{"formula": "(110) Heusler TiCo₂Ge surface", "case": "8.2 Å film", "xc": "LDA", "remark": "doubtful", "workfunction [eV]": 4.25}
{"formula": "Ga3Al5As6Sb2", "sg": "Cm", "case": "Te substituting for Sb (next to 3 Al and 1 Ga), 1 in 6", "xc": "optB88-vdW", "remark": "doubtful: it includes the strain energy of another functional's geometry", "substitution energy [eV]": -0.08}
{"formula": "YSc₂Zn", "sg": "P4/mmm", "case": "neutral B interstitial defect, 32-atom cell", "xc": "r2SCAN+SOC", "electronic DOS in a window of about ±0.4 eV centered on the Fermi energy [states/eV per atom]": 1.121}
{"formula": "CsAlH₂", "sg": "Cmcm", "xc": "HSE06", "theoretical widest band gap in the vicinity of the Fermi level [eV]": 1.456, "theoretical energy separation between the highest filled and lowest empty states [eV]": 1.456}
{"formula": "Hf₅TaC₆", "case": "(010) thin film, about 15 Å thick ({110} on the underlying cubic axes), with Si for the outermost C", "xc": "HISS", "theoretical Eg [eV]": 0.00}
{"formula": "(110) Zr₄MnRh₃ surface", "sg": "P4/mmm", "case": "4.6 Å film", "xc": "HSE06", "workfunction [eV]": 3.65}
{"formula": "Cd₂Sn₂As₃Sb", "sg": "C2", "case": "neutral vacant Sn site, 32-atom cell, from the pure elements", "xc": "HSE06", "remark": "doubtful: it includes the strain energy of another functional's geometry", "defect formation energy [eV]": 1.25}
{"formula": "NbVMo₆", "sg": "Amm2", "case": "Zr-on-Nb substitution, 1 in 4", "xc": "OFR2", "electronic DOS in a window of about ±0.4 eV centered on the Fermi energy [states/eV per atom]": 0.554}